We ran HSE on near-interface N_O in an a-SiO2/a-InGaZnO4 stack (5.5 Å from interface 1 in a-SiO2, coordinated by 2 Si) (remark: one site in one model; includes a wider rearrangement of the stack; not converged with the cell's size; an unsure charge correction; this method missed its lab check; includes rebonding) and found that its energy of the vertical +3 → +2 charge transition level measured from the valence band edge of amorphous InGaZnO4 is 3.02 eV, its Franck-Condon shift in the final state of the +3 → +2 charge transition is 1.93 eV and its mass-weighted displacement ΔQ between charge states +3 and +2 is 12.6 amu^½ Å.
When near-interface N_O in an a-Al2O3/a-InGaZnO4 stack (1.8 Å from interface 2 in a-InGaZnO4, coordinated by 2 In and 2 Zn) is calculated with HSE (remark: one site in one model; one charge is only metastable; the glass itself may hold the carrier; includes a wider rearrangement of the stack; not converged with the cell's size; an unsure charge correction; this method missed its lab check; includes rebonding), the energy of the vertical +2 → +3 charge transition level measured from the valence band edge of amorphous InGaZnO4 is 0.40 eV, the Franck-Condon shift in the final state of the +2 → +3 charge transition is 2.81 eV and the mass-weighted displacement ΔQ between charge states +3 and +2 is 24.0 amu^½ Å.